Simulation summary

We ran r2SCAN+rVV10 on the etch step (*O)3Si(SH) + H2O(g) → (*O)3Si(OH) + H2S(g) (H2O replacing SH) on OH-terminated SiO2(101) (α-cristobalite, single silanols, 4.9 OH nm⁻²) (1.63 nm² cell) (remark: so low a frequency is only rough) and found that its lower-bound value of the transition structure's imaginary frequency is 189 cm^-1.

We ran r2SCAN+rVV10 on the etch step (*Si)Ge(OH)3 + HF(g) + H2O(g) → *SiH + GeF(OH)3(g) + H2O(g) (HF breaking the last Ge-Si back bond, with H2O as the proton's relay) on Si(111) with one H bonded to every outermost Si atom (1.15 nm² cell) and found that its lower bound for the TS imaginary mode (magnitude) is 1016 cm^-1.